{"compound": "nitrogen-containing SiO₂ on the (001) surface of silicon", "system": "Si atom (bonded to 1 Cl at 2.06 Å and 3 Si at 2.34 to 2.39 Å; bonded to the added Cl; 1.4 Å into the Si from the interface) at a Si dangling bond (backed by three Si) with added Cl (charge 0; 0.4 Å into the Si from the interface) in a stack", "method": "HSE06 ΔSCF", "remark": "atoms' shifts narrowly missed their lab check; one small model of the interface; the frozen core made Si's shifts 12% too large in test molecules", "ΔE_B(Si 2p) referenced to the mean E_B inside the Si without the defect [eV]": 0.87}
{"compound": "amorphous Al2O3 on amorphous SiO2", "system": "Si atom (bonded to 4 O at 1.60 to 1.62 Å; 3.4 Å from the defect's centre; 4.1 Å into the amorphous SiO2 from the interface) at interstitial H (charge +1; 3.3 Å into the amorphous SiO2 from the interface) in a stack", "method": "HSE06 ΔSCF", "remark": "atoms' shifts narrowly missed their lab check; one small model of the interface; the frozen core made Si's shifts 12% too large in test molecules", "Si 2p CLS vs. mean BE inside defect-free a-SiO₂ [eV]": 0.78}
{"compound": "SiO2 on 4H-SiC(1-100)", "system": "Si atom (bonded to 4 C at 1.88 to 1.91 Å; 3.7 Å from the defect's centre; 1.9 Å into the 4H-SiC from the interface) at interstitial H (charge -1; 5.5 Å into the 4H-SiC from the interface) in a stack", "method": "HSE06 ΔSCF", "remark": "atoms' shifts narrowly missed their lab check; one small model of the interface; the frozen core made Si's shifts 12% too large in test molecules", "Si 2p core-level shift relative to the same atom in the defect-free structure [eV]": -0.48}
{"compound": "amorphous Hf₀.₅Zr₀.₅O₂ film on amorphous SiO₂", "system": "Si atom (bonded to 3 O at 1.66 to 1.70 Å and 1 Zr at 2.88 Å; 1.4 Å from the defect's centre; 0.9 Å into the amorphous SiO2 from the interface) at an O vacancy (charge 0; 0.3 Å into the amorphous Hf0.5Zr0.5O2 from the interface) in a stack", "method": "r2SCAN ΔSCF on HSE06 geometries", "remark": "atoms' shifts narrowly missed their lab check; one small model of the interface; the frozen core made Si's shifts 12% too large in test molecules", "Si 2p core-level shift relative to the same atom in the defect-free structure [eV]": -1.44}
{"compound": "orthorhombic HfO₂(100)/amorphous SiO₂ stack", "system": "Si atom (bonded to 4 O at 1.60 to 1.67 Å; 2.3 Å from the defect's centre; 1.7 Å into the amorphous SiO2 from the interface) at interstitial H (charge +1; 1.4 Å into the amorphous SiO2 from the interface) in a stack", "method": "PBEsol ΔSCF on HSE06 geometries", "remark": "atoms' shifts narrowly missed their lab check; one small model of the interface; the frozen core made Si's shifts 12% too large in test molecules", "Si 2p core-level shift relative to the same atom in the defect-free structure [eV]": 1.20, "Si 2p initial-state shift referenced to the same atom without the defect [eV]": 1.13, "Si 2p chemical shift due to final-state effects, relative to the same atom in the defect-free system [eV]": 0.07}
{"compound": "Si3N4 on the polar faces of Al0.25Ga0.75N", "system": "Si atom (bonded to 4 N at 1.66 to 1.76 Å; 3.4 Å from the defect's centre; 3.3 Å into the amorphous Si3N4 from the interface at the N face (000-1) of Al0.25Ga0.75N) at an N vacancy (charge -1; 4.0 Å into the amorphous Si3N4 from the interface at the N face (000-1) of Al0.25Ga0.75N) in a stack", "method": "PBEsol ΔSCF on HSE06 geometries", "remark": "atoms' shifts narrowly missed their lab check; one small model of the interface; a bond of the stack has broken; the frozen core made Si's shifts 12% too large in test molecules", "Si 2p core-level shift relative to the same atom in the defect-free structure [eV]": -0.31, "Si 2p initial-state shift referenced to the same atom without the defect [eV]": -0.28, "Si 2p chemical shift due to final-state effects, relative to the same atom in the defect-free system [eV]": -0.03}
{"compound": "diamond cubic Si", "system": "(Au_Si + Se_Si) complex, charge -1, atom: Si with 3 Si at 2.32 to 2.33 Å and 1 Au at 2.34 Å, 2.3 Å from the defect", "method": "PBEsol ΔSCF on r2SCAN geometries", "remark": "such values missed their lab check; one k-point can split like atoms by about 0.3 eV; the frozen core may make Si's shifts 10 to 20% too large", "Si 2p XPS chemical shift relative to the defect-free host [eV]": -0.96}
{"compound": "SiO₂ with an underlying Si₃N₄ layer", "system": "Si atom (bonded to 4 O at 1.66 to 1.79 Å and 1 N at 1.71 Å; bonded to the added O; 0.2 Å into the amorphous SiO2 from the interface) at interstitial O (charge -2; 0.8 Å into the amorphous SiO2 from the interface) in a stack", "method": "PBEsol ΔSCF on HSE06 geometries", "remark": "atoms' shifts narrowly missed their lab check; one small model of the interface; atoms move off their sites; the frozen core made Si's shifts 12% too large in test molecules", "Si 2p core-level shift relative to the same atom in the defect-free structure [eV]": -1.95, "Si 2p initial-state shift referenced to the same atom without the defect [eV]": -1.77, "Si 2p chemical shift due to final-state effects, relative to the same atom in the defect-free system [eV]": -0.18}
{"compound": "pseudomorphic Si₀.₅Ge₀.₅/Si(001)", "system": "Si atom (bonded to 3 Si at 2.33 to 2.34 Å and 1 Ge at 2.38 Å; 2.6 Å from the defect's centre; 0.7 Å into the Si from the interface) at interstitial H (charge -1; 0.5 Å into the Si from the interface) in a stack", "method": "r2SCAN ΔSCF on HSE06 geometries", "remark": "atoms' shifts narrowly missed their lab check; one small model of the interface; the frozen core made Si's shifts 12% too large in test molecules", "Si 2p core-level shift relative to the same atom in the defect-free structure [eV]": -0.49}
{"compound": "monoclinic HfO₂", "system": "(Si_Hf + Liᵢ) complex, charge -1, atom: Si with 3 O at 1.71 to 1.77 Å and 1 Li at 2.21 Å, part of the defect", "method": "HSE06 ΔSCF on r2SCAN geometries", "remark": "such values missed their lab check; the frozen core may make Si's shifts 10 to 20% too large", "Si 2p core-level binding energy shift relative to substitutional Si on the Hf site in charge state 0 [eV]": -3.28}
{"compound": "SiO₂/Si₀.₇₅Ge₀.₂₅(001) stack with the Si₀.₇₅Ge₀.₂₅ coherently strained to silicon", "system": "Si atom (bonded to 3 Si at 2.34 to 2.35 Å and 1 Ge at 2.41 Å; 2.4 Å from the defect's centre; 7.5 Å into the Si0.75Ge0.25 from the interface) at interstitial H (charge -1; 8.7 Å into the Si0.75Ge0.25 from the interface) in a stack", "method": "PBEsol ΔSCF on HSE06 geometries", "remark": "atoms' shifts narrowly missed their lab check; one small model of the interface; the alloy is an ordered stand-in; the frozen core made Si's shifts 12% too large in test molecules", "Si 2p core-level shift relative to the same atom in the defect-free structure [eV]": -0.36, "Si 2p initial-state shift referenced to the same atom without the defect [eV]": -0.35, "Si 2p chemical shift due to final-state effects, relative to the same atom in the defect-free system [eV]": -0.01}
{"compound": "amorphous SiO2 on amorphous InGaZnO4 (model 2)", "system": "Si atom (bonded to 3 O at 1.58 Å and 1 H at 1.61 Å; bonded to the added H; 5.1 Å into the amorphous SiO2 from the interface) at an O vacancy with added H (charge +1; 5.7 Å into the amorphous SiO2 from the interface) in a stack", "method": "HSE06 ΔSCF", "remark": "atoms' shifts narrowly missed their lab check; one small model of the interface; the frozen core made Si's shifts 12% too large in test molecules", "Si 2p core-level shift relative to the same atom in the defect-free structure [eV]": 1.49}
{"compound": "HfO₂/Si(001) stack", "system": "Si atom (bonded to 1 B at 2.08 Å and 3 Si at 2.32 to 2.37 Å; bonded to the added B; 1.9 Å into the Si from the interface) at a Si dangling bond (backed by two Si and one O) with B in place of the Si (charge 0; 0.9 Å into the Si from the interface) in a stack", "method": "r2SCAN ΔSCF on HSE06 geometries", "remark": "atoms' shifts narrowly missed their lab check; one small model of the interface; the frozen core made Si's shifts 12% too large in test molecules", "Si 2p core-level shift relative to the same atom in the defect-free structure [eV]": -0.04}